DFT results

Compound & Symmetry & System & Method & Calculated first bright exciton energy (based on the G0W0 gap) [eV] \\
\hline
magnesium fluorosilicate & No. 149 & gap: G0W0 & the Bethe-Salpeter equation (on r2SCAN's bands, from G0W0's gap) & 11.88 \\